Computed values

## Na₂Tl₃Br₅ in C2/m
r2SCAN+rVV10 results
effective hole mass parallel to b: 0.67 m₀
m* of holes at 9° from the c-axis: 1.4 m₀
m* of holes at 9° from the normal to (100): 2.7 m₀